Simulation summary

Within SOGGA, HfSn3S6Se2 in P3m1 is found to have a computed Eg of 0.41 eV.
Within TPSS, Mg2 Pt3 Sc2 in No. 166 (+3% biaxial strain in the (0001) plane) is found to have a density of states within about 0.2 eV of the Fermi energy of 0.572 states/eV per atom.